When Mg2HfBiO6 in R3 (+1.2% biaxial strain in the (0001) plane) is calculated with DFT (PBEsol), the density of states within about 0.2 eV of the Fermi level is 0.484 states/eV per atom, the energy relative to the unstrained cell is 2.877 meV/atom and the mean in-plane stress, positive in tension is 3.416 GPa.

When BaPtIrGa2 in I-4m2, no. 119 is calculated with r2SCAN meta-GGA, the density of states within about 0.2 eV of the Fermi level is 0.380 states/eV per atom.

We ran HISS on Hf3WCo2Ge3 in Amm2 (on the lattice of Ti3WCo2Ge3) and found that its density of states within about 0.2 eV of the Fermi level is 0.263 states/eV per atom.

When Nb2Cr2CN2 in Imm2 is calculated with r2SCAN meta-GGA, the density of states within about 0.2 eV of the Fermi level is 0.326 states/eV per atom, the spin polarisation near the Fermi level is -18.84 % and the largest spin moment on one atom is 2.446 μB.

When NbW2 in Fd-3m, no. 227 is calculated with r2SCAN meta-GGA, the density of states within about 0.2 eV of the Fermi level is 1.001 states/eV per atom, the shear modulus (Hill average) is 83.72 GPa, the Young's modulus (Hill average) is 226.6 GPa, the elastic constant C11 is 341.2 GPa, the elastic constant C12 is 216.5 GPa and the elastic constant C44 is 102.0 GPa.

When NbSn2S6 in C2/m, no. 12 is calculated with HSE06+D3(BJ), the density of states within about 0.2 eV of the Fermi level is 0.112 states/eV per atom.

When TlFeSe2 in C2/m (-3% uniaxial strain along [010], other dimensions held) is calculated with vdW-DF (remark: not the ground state; doubtful), the density of states within about 0.2 eV of the Fermi level is 0.687 states/eV per atom.

When Zr3SSe3Te2 in P3m1, no. 156 (+1.2% (0001) biaxial strain) is calculated with r²SCAN+D3(BJ), the density of states within about 0.2 eV of the Fermi level is 0.148 states/eV per atom, the energy relative to the unstrained cell is 2.688 meV/atom and the mean in-plane stress, positive in tension is 1.286 GPa.

When MgCu3 in Pmmn, no. 59 is calculated with r2SCAN meta-GGA, the density of states within about 0.2 eV of the Fermi level is 0.272 states/eV per atom.

We ran rev-vdW-DF2 on AuSi4Sb2 in C2/m, no. 12 and found that its density of states within about 0.2 eV of the Fermi level is 0.330 states/eV per atom.

We ran r2SCAN meta-GGA on Fe3Al5 in P4/mmm (remark: doubtful: the average over energy may be far from the value at the Fermi level itself, and can even change the other way) and found that its density of states within about 0.2 eV of the Fermi level is 0.538 states/eV per atom.

When Mg2NiAl in P63/mmc, no. 194 (uniaxial strain ε = +0.75% along [1-100]) is calculated with DFT (PBEsol), the density of states within about 0.2 eV of the Fermi level is 0.357 states/eV per atom, the energy relative to the unstrained cell is 0.269 meV/atom and the uniaxial stress, positive in tension is 0.703 GPa.

We ran r2SCAN meta-GGA on A15 V3Ge (+3.6% shear, axes [110] and [001]) and found that its density of states within about 0.2 eV of the Fermi level is 1.357 states/eV per atom, its energy relative to the unstrained cell is 2.431 meV/atom and its shear stress is 1.922 GPa.

When rock salt nickel oxide (+1.6% biaxial strain parallel to (001), zero out-of-plane strain) is calculated with DFT-LDA (remark: not the ground state), the density of states within about 0.2 eV of the Fermi level is 0.925 states/eV per atom, the mean Fermi velocity is 4.168 10⁵ m/s and the largest spin moment on one atom is 0.000 μB. Measurements on unstrained NiO (rock salt, Fm-3m) find an ordered moment of 2 μB (for Ni).

We ran SCAN on Mn2PtPdNi2 in P4/mmm, no. 123 and found that its density of states within about 0.2 eV of the Fermi level is 0.551 states/eV per atom, its spin polarisation near the Fermi level is -41.99 % and its largest spin moment on one atom is 3.932 μB.

We ran rSCAN on W8Pt in I4/mmm and found that its density of states within about 0.2 eV of the Fermi level is 0.754 states/eV per atom.

When Ti3MoRu2 in P4/mmm, no. 123 is calculated with DFT (PBEsol), the density of states within about 0.2 eV of the Fermi level is 0.660 states/eV per atom, the shear modulus (Hill average) is 87.97 GPa, the Young's modulus (Hill average) is 232.4 GPa, the elastic constant C11 is 358.7 GPa, the elastic constant C12 is 160.4 GPa and the elastic constant C13 is 134.4 GPa.

When Hf3NbCN3 in Amm2, no. 38 (-0.5% (001) biaxial strain) is calculated with DFT (PBEsol), the density of states within about 0.2 eV of the Fermi level is 0.295 states/eV per atom, the energy relative to the unstrained cell is 1.296 meV/atom and the mean in-plane stress, positive in tension is -3.590 GPa.

When W2Ta3Ni in P4/mmm, no. 123 is calculated with DFT (PBEsol), the density of states within about 0.2 eV of the Fermi level is 0.931 states/eV per atom.

We ran DFT (PBEsol) on Ni3AgSn2Sb in Cm, no. 8 (+3% biaxial strain parallel to (100), zero out-of-plane strain) and found that its density of states within about 0.2 eV of the Fermi level is 0.491 states/eV per atom, its energy relative to the unstrained cell is 23.19 meV/atom and its mean in-plane stress, positive in tension is 6.724 GPa.

When ZrTiV3Co in R3m, no. 160 is calculated with HSE03, the density of states within about 0.2 eV of the Fermi level is 0.407 states/eV per atom.

We ran DFT (PBEsol) on FeCo4Ni4 in I4/mmm and found that its density of states within about 0.2 eV of the Fermi level is 1.025 states/eV per atom, its spin polarisation near the Fermi level is -67.96 % and its largest spin moment on one atom is 2.573 μB.

We ran AM05 on Nb2PbC in P63/mmc, no. 194 and found that its density of states within about 0.2 eV of the Fermi level is 0.466 states/eV per atom.

We ran r²SCAN+SOC on Mg2Ir4InGe3 in P-4m2, no. 115 (remark: doubtful) and found that its density of states within about 0.2 eV of the Fermi level is 0.306 states/eV per atom.

When ordered Sr0.5Ca0.5PdAl2Si in C2, no. 5 (+2.4% (100) biaxial strain) is calculated with r2SCAN meta-GGA, the density of states within about 0.2 eV of the Fermi level is 0.261 states/eV per atom and the mean in-plane stress, positive in tension is 3.342 GPa.

We ran HSE06 hybrid DFT on Sc5Cu4Al in P4/mmm, no. 123 (uniaxial strain ε = +4.5% along [100]) and found that its density of states within about 0.2 eV of the Fermi level is 0.545 states/eV per atom, its energy relative to the unstrained cell is 8.543 meV/atom and its uniaxial stress, positive in tension is 3.135 GPa.

We ran DFT (PBEsol) on Hf2Zr3N4 in P-3m1, no. 164 (under 3 GPa pressure) and found that its density of states within about 0.2 eV of the Fermi level is 0.468 states/eV per atom.

When ordered Zr0.5Ti0.5Te2 in P2/m, no. 10 (-2.4% (100) biaxial strain) is calculated with r²SCAN+rVV10 (remark: doubtful: the average over energy may be far from the value at the Fermi level itself, and can even change the other way), the density of states within about 0.2 eV of the Fermi level is 0.313 states/eV per atom.

We ran optB88-vdW on Sn4SiGe3 in R3m (+1.5% uniaxial strain along [0001]) and found that its density of states within about 0.2 eV of the Fermi level is 0.116 states/eV per atom.

We ran HSE06 hybrid DFT on ZrNi2P2 in I4/mmm and found that its density of states within about 0.2 eV of the Fermi level is 0.186 states/eV per atom.

When rock salt uranium antimonide is calculated with r2SCAN meta-GGA, the density of states within about 0.2 eV of the Fermi level is 0.976 states/eV per atom, the mean Fermi velocity is 1.488 10⁵ m/s, the spin polarisation near the Fermi level is 83.90 % and the largest spin moment on one atom is 2.693 μB. In the lab, it shows an ordered moment of 2.82 μB (NaCl type, for U, extrapolated to 0 K, neutron diffraction).

We ran N12 on TiSe2 in P63mc (+0.8% biaxial strain in the (0001) plane) (remark: doubtful: the average over energy may be far from the value at the Fermi level itself, and can even change the other way) and found that its density of states within about 0.2 eV of the Fermi level is 0.361 states/eV per atom.